Calculated properties

According to r2SCAN meta-GGA, TiNi4Al3 (P4/mmm) has a mean Bader basin volume (Ti) of 9.1 Å³, a mean Bader basin volume (Ni) of 17.2 Å³ and a mean Bader basin volume (Al) of 6.5 Å³.